DFT results

PBEsol, for the best-conducting or the mean polarisation predicts that Al3GaAu2 in P-4m2, tetragonal (wavelength: 633, thickness: 10) (remark: above a zero of ε1 at 1.96 eV that is too damped to count) has a ħω_p of the lowest plasmon (most conductive polarisation or polarisation average) of 15.69 eV.

PBEsol, for the best-conducting or the mean polarisation predicts that SnSrGe2 in P4/mmm, tetragonal (wavelength: 532, thickness: 10) has a ħω_p of the lowest plasmon (most conductive polarisation or polarisation average) of 13.82 eV.

r2SCAN, for the best-conducting or the mean polarisation predicts that Al2PdSr in Cmcm, orthorhombic has a ħω_p of the lowest plasmon (most conductive polarisation or polarisation average) of 12.34 eV.

r2SCAN+rVV10, for the best-conducting or the mean polarisation predicts that TiHf2C2Cl2 in R-3m, rhombohedral has a ħω_p of the lowest plasmon (most conductive polarisation or polarisation average) of 11.63 eV.

r2SCAN, for the best-conducting or the mean polarisation predicts that Bi3Sr in I4/mmm, tetragonal (wavelength: 555, thickness: 10) has a ħω_p of the lowest plasmon (most conductive polarisation or polarisation average) of 12.90 eV.

r2SCAN, for the best-conducting or the mean polarisation predicts that Ni2CaGe2 in I4/mmm, tetragonal has a ħω_p of the lowest plasmon (most conductive polarisation or polarisation average) of 16.02 eV.

r2SCAN, for the best-conducting or the mean polarisation predicts that RuReW5Ta3 in P4mm, tetragonal has a ħω_p of the lowest plasmon (most conductive polarisation or polarisation average) of 15.86 eV.

r2SCAN+rVV10, for the best-conducting or the mean polarisation gives YPtSi in Pnma (remark: above a zero of ε1 at 1.73 eV that is too damped to count) a ħω_p of the lowest plasmon (most conductive polarisation or polarisation average) of 16.47 eV.

r2SCAN, for the best-conducting or the mean polarisation predicts that LiMgPd in P4/nmm has a ħω_p of the lowest plasmon (most conductive polarisation or polarisation average) of 7.88 eV.

r2SCAN, for the best-conducting or the mean polarisation predicts that Ga5PdCa3 in P-62m, hexagonal has a ħω_p of the lowest plasmon (most conductive polarisation or polarisation average) of 12.70 eV.

r2SCAN, for the best-conducting or the mean polarisation gives ZnAl in P63/mmc a ħω_p of the lowest plasmon (most conductive polarisation or polarisation average) of 15.21 eV.

r2SCAN, for the best-conducting or the mean polarisation gives SrMg3Hg in P4/nmm a ħω_p of the lowest plasmon (most conductive polarisation or polarisation average) of 10.30 eV.

r2SCAN+rVV10, for the best-conducting or the mean polarisation predicts that Sn4Ba3F2 in I4/mmm, tetragonal has a ħω_p of the lowest plasmon (most conductive polarisation or polarisation average) of 8.52 eV.

r2SCAN, for the best-conducting or the mean polarisation predicts that CsMg4SnSb2 in P4/mmm (wavelength: 633, thickness: 10) has a ħω_p of the lowest plasmon (most conductive polarisation or polarisation average) of 10.40 eV.

PBE, for the best-conducting or the mean polarisation gives Zn3HgY2 in P6/mmm, hexagonal (wavelength: 633, thickness: 10) a ħω_p of the lowest plasmon (most conductive polarisation or polarisation average) of 12.94 eV.

r2SCAN, for the best-conducting or the mean polarisation predicts that Th3C2As in P-3m1 (remark: above a zero of ε1 at 0.81 eV that is too damped to count) has a ħω_p of the lowest plasmon (most conductive polarisation or polarisation average) of 13.84 eV.

r2SCAN+rVV10, for the best-conducting or the mean polarisation gives rutile vanadium(IV) oxide a ħω_p of the lowest plasmon (most conductive polarisation or polarisation average) of 1.77 eV.

PBEsol, for the best-conducting or the mean polarisation gives Pd2MgY in Fm-3m, cubic (wavelength: 633, thickness: 10) a ħω_p of the lowest plasmon (most conductive polarisation or polarisation average) of 11.95 eV.

r2SCAN, for the best-conducting or the mean polarisation predicts that CuY in Cmcm, orthorhombic (remark: above a zero of ε1 at 3.08 eV that is too damped to count) has a ħω_p of the lowest plasmon (most conductive polarisation or polarisation average) of 12.50 eV.

PBEsol, for the best-conducting or the mean polarisation predicts that Mg3Hg2Sn in Pmma (wavelength: 250, thickness: 10) has a ħω_p of the lowest plasmon (most conductive polarisation or polarisation average) of 11.20 eV.

r2SCAN, for the best-conducting or the mean polarisation predicts that Zn3Li4Ge in P-4m2, tetragonal (remark: above a zero of ε1 at 2.18 eV that is too damped to count) has a ħω_p of the lowest plasmon (most conductive polarisation or polarisation average) of 12.85 eV.

r2SCAN, for the best-conducting or the mean polarisation gives ullmannite-type PdSbS in P213 (remark: above a zero of ε1 at 0.26 eV that is too damped to count) a ħω_p of the lowest plasmon (most conductive polarisation or polarisation average) of 18.68 eV.

PBEsol, for the best-conducting or the mean polarisation predicts that InMgLi in Pmma, orthorhombic (wavelength: 250, thickness: 10) has a ħω_p of the lowest plasmon (most conductive polarisation or polarisation average) of 11.25 eV.

r2SCAN, for the best-conducting or the mean polarisation predicts that CaAlSi in P-6m2 has a ħω_p of the lowest plasmon (most conductive polarisation or polarisation average) of 13.83 eV.